Simulation summary

Ru4Ni2Al3Ga3 in I4/mmm / PET-OMat-S (machine-learned potential) / arithmetic mean of the Voigt and Reuss shear moduli: 86.15 GPa / modulus of elasticity (Hill average): 222.3 GPa / highest Γ-point phonon frequency of the simulation cell: 311.8 cm⁻¹ / energy relative to the composition-weighted average of Ru₂NiAl₃ and Ru₂NiGa₃ in their P4/mmm forms: -1.264 meV/atom / Hill-averaged Poisson ratio: 0.290 / longitudinal wave speed cL in a polycrystal: 5.865 km/s
CGeSi₂ in P4̄m2, at 5 GPa / HSE06 / electronic density of states near the Fermi level (within about 0.2 eV): 0.099 states/eV per atom
SSeW in P3̄m1, -0.8% (0001) biaxial strain / PET-OMat-S+D3(BJ) (machine-learned potential) / V/N: 19 Å^3/atom
LaSiZn in Imma / HISS / calculated VBM–CBM gap: 0.0 eV
Ba5SrS2Se4 in C2/m / HISS / calculated VBM–CBM gap: 3.2 eV
Si₄TaTi in F222 / r2SCAN / ρ_calc: 6.648 g/cc / average nearest-neighbor distance: 2.533 Å / average distance from Ti to its 10 nearest neighbors: 2.687 Å / average distance from Ta to its 10 nearest neighbors: 2.693 Å
K2SrZn2S4 in C2/m / r2SCAN / directional harmonic mean hole mass ⟨1/mh*⟩⁻¹: 0.967 m0
SiTi₃Zn₂ in P4/mmm / r2SCAN / ρ_calc: 5.646 g/cc / average nearest-neighbor distance: 2.707 Å / cell parameter a: 2.746 Å / unit-cell edge length c: 11.79 Å / average nearest-neighbor distance at the 12-coordinate Si site: 2.694 Å